At the r2SCAN meta-GGA level, Zr$_{6}$PdGa (Pm-3) shows a bulk modulus −V(∂P/∂V) of 109 GPa.

According to r2SCAN meta-GGA, Y$_{2}$Pt$_{4}$Ga$_{5}$ (Fmmm) has a Drude plasma frequency of 3.46 eV, an rms Fermi velocity ⟨v_F²⟩^(1/2) of 5.75 ×10⁵ m/s, a product of electrical resistivity ρ and carrier mean free path λ of 25.2 ×10⁻¹⁶ Ω m², a smallest principal plasma frequency of 2.95 eV, a maximum plasma frequency of 3.95 eV and a resistivity scaling figure of merit ρλ for the best axis of 21.2 ×10⁻¹⁶ Ω m².